Formula, Space group, System, Method, Phonon thermal conductivity in the a direction inside one 100 nm grain [W/m-K], "Single-grain lattice thermal conductivity κ_l (b axis, 100 nm grain) [W/m-K]", κ_L along c in a single 100 nm grain [W/m-K]
BeHgS₂, "I4̄2d, No. 122", at 600 K, r²SCAN, 0.90, 0.90, 0.88